Computed values

Compound & Space group & System & Functional & Result \\
\hline
InBiOTe & P4/nmm & in the AgBiOTe lattice & optB88-vdW & density of states within about 0.2 eV of the Fermi energy 0.422 states/eV per atom \\
Nb6PtAl & P-4m2 & - & PET-OMat-S (machine-learned potential) & lowest zone-centre optic mode frequency (negative when imaginary) 68.62 cm-1 \\
Cs2CdPbBr6 & P4/mmm & +1.5% biaxial strain parallel to (100) & DFT-LDA & computed lowest direct bandgap 1.655 eV \\
LaScIn2O6 & P-3m1 & - & DFT (PBEsol) & atomic volume 14.2 Å3/atom \\
Pb6C5Ge & R3 & - & DFT (PBEsol) & density 9.498 g/cm^3; mean nearest-neighbor separation 2.322 Å; cell parameter a 6.648 Å; unit-cell parameter c 18.85 Å; average first-shell bond length around the Pb site 2.313 Å \\
ordered In0.5Ga0.25Al0.25Sb & Pmm2 & - & r2SCAN meta-GGA & computed lowest direct bandgap 0.503 eV \\
SnHg3Hf4O12 & Im-3 & - & DFT (PBEsol) & formation energy from the elements -2.36 eV per atom \\
In2GaAl3N6 & Cm & uniaxially strained by +0.8% along [010] & PBE0@PBE & computed E_gap 3.23 eV \\
Pb2GaSbO6 & P4/mmm & +1.5% uniaxial strain along [110] & DFT-LDA & computed lowest direct bandgap 0.309 eV \\
LiInO2 (lithium indium oxide) & P4/mmm & - & rev-vdW-DF2 & atomic volume 10.4 Å3/atom \\
CaSnPbCl6 & P312 & - & DFT (PBEsol) & lowest zone-centre optic mode frequency (negative when imaginary) 12.62 cm-1 \\
PbZnSe2 & Cm & - & HSE06@PBE & computed lowest direct bandgap 1.582 eV \\
wurtzite aluminum nitride & P6_3mc & uniaxially strained by -0.75% along [11-20] & MEAM (force field) & strain energy per atom 0.352 meV/atom; stress along the uniaxial loading direction (positive for tension) -1.474 GPa \\
Cd2AsCl & P-6m2 & - & PET-OMat-S (machine-learned potential) & formation energy from the elements -0.34 eV per atom \\
Ca2Cr6P5 & I4/mmm & - & DFT (PBE) & largest atomic spin magnetic moment 2.380 μB \\
TlPbClI2 & P4/mmm & 3 GPa & DFT (PBEsol) & cell parameter a 5.994 Å; unit-cell parameter c 5.281 Å; density 6.133 g/cm^3; mean nearest-neighbor separation 3.054 Å; minimum distance from Pb to its nearest neighbors 2.641 Å; largest Pb–ligand distance in the first coordination shell 2.641 Å \\